{"compound": "substitutional Sb at the Si dangling-bond site (three N neighbours) near the interface between Si3N4 and the polar faces of GaN", "system": "1.0 Å into amorphous Si3N4 from interface 2 (N face, (000-1), of GaN)", "method": "DFT-HSE06", "remark": "one site in one model; not checked against measurements", "passivation reaction energy (negative if exothermic) exchanging atoms with rhombohedral Sb and Si (Fermi level at mid-gap of GaN) [eV]": 2.41}
{"compound": "Sb_Si substitution at a Si dangling bond backed by two C and one N, near the interface of nitridated SiO2 on 4H-SiC(11-20)", "system": "interface 1, depth 0.7 Å on the 4H-SiC side", "method": "DFT-HSE06", "remark": "one site in one model; not checked against measurements", "passivation reaction energy (negative if exothermic) exchanging atoms with rhombohedral Sb and Si (Fermi level at mid-gap of 4H-SiC) [eV]": 0.45}